Calculations on the initial uptake of (2,4-dimethylpentadienyl)(ethylcyclopentadienyl)ruthenium after the inhibitor butanal (100 Pa; a full layer wherever it stays) on clean TiN(100) vs. amorphous Si₃N₄ (4.3 NH₂/nm², 4.3 NH/nm²) (precursor partial pressure 10 Pa) with transition-state theory on r2SCAN+rVV10 (no better than guessing on published processes) (remark: this method missed its lab check on sticking probabilities; first steps on ideal surfaces, not a film's selectivity; one patch of a glass that a learned potential made; the slab has a lower form; this approach missed its lab check on selectivity; uptake on Si3N4 may be too low; uptake on TiN(100) may be too low) yield a log10 of the uptake rate on TiN(100) over that on Si3N4 (250 °C) of -45.1 and a log10 of the uptake rate on TiN(100) over that on Si3N4 (350 °C) of -38.9.